Q: What does LAK on r2SCAN geometries give for diamond (Fd-3m) with 1.56% of the C atoms replaced by Ga (2.8×10²¹ cm⁻³) (periodic array of neutral dopants, at the undoped r2SCAN lattice, no spin-orbit coupling) (remark: not checked against measurements; its carriers are neither clearly free nor bound; the valence band edge is ill-defined)?
A: The calculated ⟨E⟩ − Ev of the minority-spin impurity band in the bandgap is 0.32 eV, the calculated onset of the impurity band in the gap (minority spin, VBM set to zero) is 0.05 eV, the calculated height of the minority-spin in-gap dopant band top above the VB edge is 0.74 eV, the minority-spin in-gap impurity band filling is 72 %, the projection of the spin-down (minority) in-gap impurity band onto the Ga atom is 21 % and the weight of the minority-spin in-gap impurity band on the neighbors of Ga is 30 %.